Zr<sub>2</sub>N (space group P4<sub>2</sub>/mnm) / PBEsol / volume: 16 Å3/atom
PdCo<sub>3</sub> (space group R-3m) / EAM (force field) / volume: 12 Å3/atom